DFT results

GeSnS2Te2 (P-3m1) by r2SCAN+rVV10 → calculated electronic band gap 0.00 eV
Li2SiSe2S (Cmc2_1) by HSE06 → calculated electronic band gap 3.37 eV
Zr4Au4AlGa3 (P-43m), +3% uniaxial strain along [001], other dimensions held by r2SCANh → calculated electronic band gap 1.10 eV
Nb2TiMo (P4/mmm), +1% uniaxial strain along [001] by TPSS → calculated electronic band gap 0.00 eV
Mo4WAl (C2/m), +2% biaxial strain in the (001) plane, other dimensions held by LDA → calculated electronic band gap 0.00 eV
SiP2O6F2 (P-3) by rev-vdW-DF2 → calculated electronic band gap 6.21 eV
MgCd3SeTe3 (Cm) by r2SCAN+D4 → calculated electronic band gap 1.25 eV
W4NbMo5 (P4/mmm), on the lattice of Ta4NbMo5 by TPSS → calculated electronic band gap 0.00 eV
MgCd2ZnTe4 (R3m), R3m order with 10% unlike pairs by HSE06 → calculated electronic band gap 1.80 eV
rhombohedral KNbO3, +1% biaxial strain in the (10-10) plane by GW (G0W0@LDA) → calculated electronic band gap 3.54 eV
MoIr3 (P6_3/mmc), -1% biaxial strain in the (0001) plane by EV93 → calculated electronic band gap 0.00 eV
MgBeZn4S6 (Cm), +1% uniaxial strain along [100] by EV93 → calculated electronic band gap 3.30 eV
C12H16NiO2S8 (P-1), at 2 GPa by evGW0@r2SCAN → calculated electronic band gap 1.74 eV
Cd8SeS3Te4 (Pm), at 1 GPa by HSE06 → calculated electronic band gap 0.89 eV
Ti2N2O (Cmc2_1) by RS-DDH → calculated electronic band gap 3.45 eV
CsAuC2 (P4_2/mmc) by HSE06 → calculated electronic band gap 2.98 eV
Zr3S3Se2Te (Cm), -1.5% biaxial strain in the (001) plane by GFN1-xTB (tight binding) (remark: doubtful: the gap is so narrow that the bands may be crossed or inverted) → calculated electronic band gap 0.11 eV
AgCuIn2S4 (Ama2) by HSEsol → calculated electronic band gap 0.44 eV
CoFe3Ni4 (P4/mmm), +4.5% shear strain between [100] and [001] by PBEsol → calculated electronic band gap 0.00 eV
CdSr2O3 (C2/c) by r²SCAN → calculated electronic band gap 2.35 eV
Ce3Ni2B2N3 (I4/mmm), -1% biaxial strain in the (001) plane by HISS → calculated electronic band gap 0.00 eV
Nb3Mo3PbGe (R3), +3% uniaxial strain along [0001], other dimensions held by HSE06 → calculated electronic band gap 0.00 eV
CuNi3Au3In3 (P3m1) by AM05 → calculated electronic band gap 0.00 eV
NaZnI3 (C2/m) by HSE06 → calculated electronic band gap 3.46 eV